Calculated properties

Compound	Symmetry	Case	Functional	Result
η2-AlCu	-	point defect Ga_Al (next to 3 Al and 8 Cu), 10% Ga	DFT (LDA)	a-axis lattice constant 11.87 Å; lattice parameter b 4.011 Å; cell parameter along the c axis 6.786 Å; mean distance between the dopant and its 11 nearest neighbours 2.643 Å; change in cell volume per atom -0.013 %
Y2Sc2InN5	I4/mmm	point defect C_N (next to 1 In, 4 Sc and 1 Y), 10% C	DFT-PBEsol	a-axis lattice constant 3.342 Å; cell parameter along the c axis 23.17 Å; mean distance between the dopant and its 6 nearest neighbours 2.342 Å; change in cell volume per atom 0.943 %
W2MoS3Se3	-	point defect P_S (site 2 of 3) in a sheet, 1 in 9	DFT-PBEsol	a-axis lattice constant 3.214 Å; lattice parameter b 16.67 Å; vertical distance between the top and bottom atoms 3.425 Å; mean distance between the dopant and its 3 nearest neighbours 2.414 Å; relative change in area per atom 0.347 %
ordered GaSe0.75S0.25	P3m1	point defect I_Se (site 2 of 3), 1 in 12	PBE+D3(BJ)	a-axis lattice constant 3.767 Å; cell parameter along the c axis 15.90 Å; mean distance between the dopant and its 3 nearest neighbours 2.784 Å; change in cell volume per atom 1.615 %
GaAl2N3	Cmc2_1	-	DFT-PBEsol	a-axis lattice constant 3.137 Å; lattice parameter b 16.28 Å; cell parameter along the c axis 5.061 Å
silicon carbide	Imm2	point defect Ga_Si (site 2 of 3), 1 in 15	DFT-PBE	a-axis lattice constant 3.117 Å; lattice parameter b 15.29 Å; cell parameter along the c axis 4.656 Å; change in cell volume per atom 0.711 %
Sc2AlN3	Immm	point defect Hg_Al, under -1.5% of biaxial strain in the (001) plane ({110} on the underlying cubic axes), 1 in 5	DFT-PBEsol	a-axis lattice constant 3.015 Å; lattice parameter b 4.353 Å; cell parameter along the c axis 9.329 Å; mean distance between the dopant and its 6 nearest neighbours 2.316 Å; change in cell volume per atom 1.325 %
InGaTe2	P-6m2	-	PBE+D3(BJ)	a-axis lattice constant 4.190 Å; cell parameter along the c axis 17.00 Å